monoclinic Hf5TeS3 (space group Cm, monoclinic) by SCAN+rVV10 (remark: doubtful: it includes the strain energy of another functional's geometry) => ΔE_f -1.13 eV/atom
rhombohedral tin(IV) sulfide (space group R-3m, rhombohedral), at p = 4 GPa by HSE06+D3(BJ) => calculated E_g^dir 2.438 eV; vs lab value: SnS2 (CdI2 type (C6), P-3m1) at ambient pressure: smallest direct gap 2.88 eV (direct transition, optical absorption)
orthorhombic perovskite VCaO3 by hybrid DFT (HSE06) => mean atomic volume 10.5 Å³ per atom
orthorhombic Pt3NiTe4 (space group Fmmm, orthorhombic) by DFT-LDA => mean atomic volume 24.9 Å³ per atom
CS2 (space group Cmce), at 2 GPa by HSE06+D3 => calculated bandgap energy 3.59 eV
rhombohedral Al2Cd3S5Se (space group R3, rhombohedral) by SevenNet-l3i5 (machine-learned potential) => ΔE_f -0.81 eV/atom
SiCl3 (space group R-3) by HSE06+D3 => calculated E_g^dir 6.583 eV, median of the optical transition energies 11.21 eV
tetragonal AlGa3In4As8 (space group P-4m2, tetragonal), [110] axis strained uniaxially by +1.5% by Hartree-Fock => calculated bandgap energy 6.50 eV
orthorhombic Cu3TeF8 (space group C222, orthorhombic), in the Ag3TeF8 lattice by DFT (r2SCAN) => net magnetization 0.00 Bohr magnetons per atom
trigonal MoW2NbS8 (space group P3m1, trigonal), [1-100] axis strained uniaxially by +2.4% by DFT (r2SCAN) => density of electronic states g(E) within roughly 0.4 eV on either side of the Fermi level 0.195 states/eV per atom
tetragonal Al5Sc4Mg (space group P4/mmm, tetragonal), (001)-plane biaxial strain: +3%, cell clamped out of plane by mBEEF => density of electronic states g(E) within roughly 0.2 eV on either side of the Fermi level 0.517 states/eV per atom
orthorhombic AlPt2 (space group Pmma, orthorhombic), biaxial ε_∥ = +3%, (001) plane by DFT (PBEsol) => mean atomic volume 15.0 Å³ per atom
Pb5S2SeTe2 (space group C2/m) by DFT (PBEsol) => ΔE_f -0.45 eV/atom
tetragonal PbGaKS4 (space group I-4, tetragonal) by PBEsol+D3(BJ) => min. optical phonon freq. at Γ (imag. as negative) 58.58 1/cm
trigonal PtSn2VSe8 (space group P3m1, trigonal), [0001] axis strained uniaxially by +0.8% by rVV10 => unit-cell parameter a 3.816 Å, length of lattice vector c 23.23 Å, calculated density 6.321 g/cm³, mean nearest-neighbor separation 2.667 Å, min. V–1NN distance 2.588 Å, longest V–X distance (X = first-shell neighbor) 2.614 Å
Ta3MoCo3Al (space group P-6m2) by EAM (force field) (remark: doubtful: it relaxed to a cell whose proportions differ from the given one's by over 8%) => mean atomic volume 14.8 Å³ per atom